formula; case; theory; remark; recoil energy at the ejection threshold [eV]; recoil threshold energy normalised by the frozen-atom removal energy
Si(100)-(2×1):H surface (one H per dimer atom) after substitution of Cl for H at 0.8 sites/nm²; recoil ejection of SiCl from the surface, entire SiCl fragment knocked perpendicularly away from the surface, initially held by 3 Si–Si bonds with its Si atom 1.94 Å lower than the highest atom, lateral cell area 1.18 nm², 0 K; r2SCAN molecular dynamics; "this method missed its lab check on differences between elements' cohesive energies; the threshold for a recoil of one of its atoms alone could be quite different"; 9.48; 1.48